Computed values

ScNbO4 [P-4m2, no. 115], same cell size and shape as YNbO4 by TPSS (remark: doubtful) -> electron effective mass 0.65 mₑ
MgGeO3 [R3, no. 146], biaxially strained by -1.2% in the (0001) plane by r²SCAN -> electron effective mass 0.34 mₑ
NaLiV2S4 [P-3m1, no. 164], same cell size and shape as NaLiTa2S4 by r²SCAN (remark: doubtful: the gap is so narrow that the bands may be inverted) -> electron effective mass 0.86 mₑ
MgZn4Se2Te3 [R3m, no. 160], -1% [11-20] uniaxial strain by GGA-PBEsol -> electron effective mass 0.10 mₑ
AgLi2PSe4 [I-42m, no. 121] by LDA (remark: doubtful) -> electron effective mass 0.41 mₑ
C20H8N2S4 [P21, no. 4], under 1.5 GPa by HSE12 -> electron effective mass 7.11 mₑ
CsYbO2 [R-3m, no. 166] by HSE -> electron effective mass 0.43 mₑ
NiAs-type MgTe, +1% strain along the [1-100] axis, no transverse cell relaxation by r²SCAN -> electron effective mass 0.29 mₑ
oxammite (C2H10N2O5), under 2 GPa by LDA -> electron effective mass 1.67 mₑ
PbH3Cl [Cmc21, no. 36] by rVV10 -> electron effective mass 0.35 mₑ
AsS3F [Pc, no. 7] by PBEsol+D3(BJ) (remark: doubtful) -> electron effective mass 1.03 mₑ
CO2 [P42/mnm, no. 136], under 2 GPa by LDA -> electron effective mass 0.97 mₑ